First-principles data

wurtzite aluminium nitride [P63mc, hexagonal], nitrogen-on-aluminum antisite, charge +1, spin 1/2, about Cs symmetry, nucleus: Al with 4 N at 1.86 to 1.98 Å, 2.85 Å from the atom with the most spin, mean of 2 alike; PBEsol on HSE06 geometries (remark: the isotropic part lacks core polarization); isotropic ²⁷Al hyperfine coupling a: 6.64 MHz; axial ²⁷Al hyperfine coupling b (A∥ = a + 2b): 1.44 MHz
alpha-aluminum(III) oxide [R-3c, rhombohedral], germanium at the aluminum position, charge 0, spin 1/2, about C3 symmetry, nucleus: Al with 6 O at 1.86 to 1.97 Å, 2.75 Å from the atom with the most spin; DD-PBE0 on HSE06 geometries (remark: this charge is never the stable one; the isotropic part lacks core polarization); isotropic ²⁷Al hyperfine coupling a: -2.93 MHz; axial ²⁷Al hyperfine coupling b (A∥ = a + 2b): 0.59 MHz
InGaZnO4 (indium gallium zinc oxide) [P2/m, monoclinic], defect pair of aluminum at the zinc position and nitrogen at the oxygen position, Ga and Zn ordered in rows, charge +1, spin 1/2, on the O site with 2 Ga and 2 Zn at a mean 2.03 Å, about Cs symmetry, nucleus: Al with 4 O at 1.79 to 2.22 Å and 1 N at 1.91 Å, part of the defect, 1.91 Å from the atom with the most spin; hybrid DFT (HSE06) (remark: the isotropic part lacks core polarization); isotropic ²⁷Al hyperfine coupling a: -33.0 MHz; axial ²⁷Al hyperfine coupling b (A∥ = a + 2b): 0.89 MHz
m-hafnium(IV) oxide, defect pair of aluminum at the hafnium position and nitrogen at the oxygen position, charge +3, spin 1/2, on the O site with 3 Hf at a mean 2.08 Å, about C1 symmetry, nucleus: Al with 4 O at 1.81 to 1.89 Å and 1 N at 1.92 Å, part of the defect, 1.92 Å from the atom with the most spin; r2SCAN on HSE06 geometries (remark: the isotropic part lacks core polarization); isotropic ²⁷Al hyperfine coupling a: 14.8 MHz; axial ²⁷Al hyperfine coupling b (A∥ = a + 2b): 3.74 MHz
HfZrO4 (hafnium zirconate) [Pc, monoclinic], aluminum at the zirconium position, polar orthorhombic phase, Hf and Zr in alternate (001) planes, charge +1, spin 1, about C1 symmetry, nucleus: Al with 6 O at 1.90 to 2.03 Å, part of the defect, 1.95 Å from the atom with the most spin; hybrid DFT (HSE06) (remark: a lower, rearranged state exists; the isotropic part lacks core polarization); isotropic ²⁷Al hyperfine coupling a: -20.5 MHz; axial ²⁷Al hyperfine coupling b (A∥ = a + 2b): -0.46 MHz
low quartz (silicon(IV) oxide), defect pair of aluminum at the silicon position and the copper interstitial, charge -1, spin 1/2, about C2 symmetry, nucleus: Al with 4 O at 1.69 to 1.75 Å, part of the defect, 2.7 Å from the atom with the most spin; hybrid DFT (HSE06) (remark: this charge is never the stable one; the isotropic part lacks core polarization); isotropic ²⁷Al hyperfine coupling a: 3.08 MHz; axial ²⁷Al hyperfine coupling b (A∥ = a + 2b): 0.25 MHz
sinoite (disilicon dinitride oxide), defect pair of aluminum at the silicon position and the hydrogen interstitial, charge -1, spin 1/2, about C1 symmetry, nucleus: Al with 1 O at 1.71 Å and 3 N at 1.83 to 1.84 Å, part of the defect, 3.29 Å from the atom with the most spin; DD-PBE0 on HSE06 geometries (remark: this charge is never the stable one; the isotropic part lacks core polarization); isotropic ²⁷Al hyperfine coupling a: -1.30 MHz; axial ²⁷Al hyperfine coupling b (A∥ = a + 2b): 0.47 MHz
wurtzite zinc monoxide, defect pair of aluminum at the zinc position and a zinc monovacancy, charge 0, spin 1/2, about C1 symmetry, nucleus: Al with 4 O at 1.73 to 1.80 Å, part of the defect, 5.26 Å from the atom with the most spin; PBEsol on HSE06 geometries (remark: the isotropic part lacks core polarization); isotropic ²⁷Al hyperfine coupling a: -0.33 MHz; axial ²⁷Al hyperfine coupling b (A∥ = a + 2b): 0.08 MHz
beta-trisilicon tetranitride, aluminum at the silicon position, charge 0, spin 1/2, about Cs symmetry, nucleus: Al with 4 N at 1.81 to 1.91 Å, part of the defect, 1.91 Å from the atom with the most spin; PBEsol on HSE06 geometries (remark: the isotropic part lacks core polarization); isotropic ²⁷Al hyperfine coupling a: -12.9 MHz; axial ²⁷Al hyperfine coupling b (A∥ = a + 2b): 0.33 MHz